## ordered HgS$_{0.5}$Se$_{0.5}$ (R3m)
DFT-PBEsol results
lowest zone-center optical phonon frequency (negative if imaginary): 22.20 cm-1

## AgCl$_{2}$Cu (P3m1), +1.2% (0001) biaxial strain
DFT-PBE results
lowest zone-center optical phonon frequency (negative if imaginary): 22.43 cm-1

## β-SnF2 (P212121)
DFT-PBEsol results
lowest zone-center optical phonon frequency (negative if imaginary): 35.65 cm-1
average high-frequency dielectric constant: 3.657
static refractive index n(0) averaged over directions: 1.912

## ordered In$_{0.5}$Ga$_{0.5}$Se (R3m)
vdW-DF-cx results
lowest zone-center optical phonon frequency (negative if imaginary): 46.49 cm-1

## Mo$_{2}$S$_{3}$Se$_{5}$W$_{2}$ (P3m1)
PBE+D3(BJ) results
lowest zone-center optical phonon frequency (negative if imaginary): 19.32 cm-1

## Ba$_{3}$P$_{2}$SZn (P4/mmm), at 1 GPa
PET-MAD-S 1.6 (machine-learned potential) results
lowest zone-center optical phonon frequency (negative if imaginary): 35.67 cm-1

## Bi$_{3}$InTe$_{3}$ (R3m)
GFN1-xTB (tight binding) results
lowest zone-center optical phonon frequency (negative if imaginary): 40.89 cm-1

## molybdenum mononitride (P6$_{3}$mc)
DFT-PBEsol results
lowest zone-center optical phonon frequency (negative if imaginary): 89.60 cm-1

## silicon carbide (P$\bar{6}$m2), +2.4% (0001) biaxial strain
DFT (LDA) results
lowest zone-center optical phonon frequency (negative if imaginary): 68.97 cm-1

## tantalum diselenide, two-dimensional crystal, -0.75% uniaxial strain along the shortest lattice vector
MACE-MPA-0 (machine-learned potential) results
lowest zone-center optical phonon frequency (negative if imaginary): 129.7 cm-1

## C$_{6}$GeSi$_{5}$ (P3m1), -4.5% (0001) biaxial strain
SevenNet-l3i5 (machine-learned potential) results
lowest zone-center optical phonon frequency (negative if imaginary): 104.4 cm-1

## lanthanum yttrium oxide (P3m1), +2.4% biaxial strain in (0001), no Poisson relaxation
DFT-PBE results
lowest zone-center optical phonon frequency (negative if imaginary): 105.5 cm-1
average high-frequency dielectric constant: 4.599
static refractive index n(0) averaged over directions: 2.145

## Co$_{2}$Fe$_{2}$Pt (R3m)
MACE-MPA-0 (machine-learned potential) results
lowest zone-center optical phonon frequency (negative if imaginary): 61.95 cm-1

## β-lead(II) fluoride
PET-MAD-S 1.6 (machine-learned potential) results
lowest zone-center optical phonon frequency (negative if imaginary): 111.2 cm-1

## CuGaNiTi (P4mm)
MACE-MPA-0 (machine-learned potential) results
lowest zone-center optical phonon frequency (negative if imaginary): 121.5 cm-1

## O$_{5}$TiW (Amm2)
PET-OMat-S (machine-learned potential) results
lowest zone-center optical phonon frequency (negative if imaginary): -367.8 cm-1

## cubic titanium carbide, -0.75% (001) biaxial strain
DFT-PBEsol results
lowest zone-center optical phonon frequency (negative if imaginary): 532.9 cm-1

## Al$_{2}$CuNi$_{2}$Pt (P$\bar{4}$m2)
MACE-MPA-0 (machine-learned potential) results
lowest zone-center optical phonon frequency (negative if imaginary): -67.67 cm-1

## wurtzite AlAs (P63mc)
DFT-PBE results
lowest zone-center optical phonon frequency (negative if imaginary): 70.66 cm-1
average high-frequency dielectric constant: 9.499
experiment: AlAs (zincblende, F-43m): electronic permittivity = 8.16

## rock-salt titanium nitride, -3.6% [111] uniaxial strain
SevenNet-0 (machine-learned potential) results
lowest zone-center optical phonon frequency (negative if imaginary): 476.0 cm-1

## IrO$_{4}$Ta (Cmmm)
CHGNet 0.3.0 (machine-learned potential) results
lowest zone-center optical phonon frequency (negative if imaginary): 36.80 cm-1

## FeNi$_{3}$Zr$_{2}$ (R$\bar{3}$m)
EAM (force field) results
lowest zone-center optical phonon frequency (negative if imaginary): 119.5 cm-1

## Cs2LiBiI6 (P4/mmm)
PET-OMat-S (machine-learned potential) results
lowest zone-center optical phonon frequency (negative if imaginary): -52.98 cm-1

## Cu2O (Pn-3m)
PET-MAD-S 1.6 (machine-learned potential) results
lowest zone-center optical phonon frequency (negative if imaginary): 65.30 cm-1